Simulation summary

## Cr2Ge6Mo [#21]
PBEsol0 results
remark: doubtful: the step to a band edge, which was taken from another method's bands, may not hold here
computed band gap: 1.44 eV

## silver(II,III) oxide [#14], (010) slab, film thickness 13.8 Å
DFT (PBEsol) results
computed band gap: 0.00 eV

## 3C-silicon carbide, (110) slab, 10.8 Å slab, dangling bonds saturated with H
HSE06@PBE results
computed band gap: 2.75 eV
experiment: bulk SiC (3C, zincblende, F-43m): band gap = 2.4 eV (298 K)

## Ga4AlP5 [Imm2]
HSE06@PBE results
computed band gap: 2.30 eV

## ordered Si0.5Ge0.5 [#36]
DFT (r2SCAN) results
computed band gap: 0.65 eV
experiment: Si0.5Ge0.5 (alloy, amorphous): optical gap = 1.45 eV (film, hydrogenated a-Si,Ge:H, about 50 at.% Ge, glow discharge, Tauc plot)

## ordered Ge0.5SnSi1.5N4 [#6]
HSE06@PBE results
computed band gap: 3.39 eV

## HfTiZr2O8 [P1]
DFT (PBEsol) results
remark: doubtful: this method may have relaxed the cell to another structure than the given one
computed band gap: 2.88 eV

## zinc-blende cadmium selenide
HSE06@PBE results
computed band gap: 1.40 eV
experiment: band gap = 1.7 eV (sphalerite, 300 K, direct)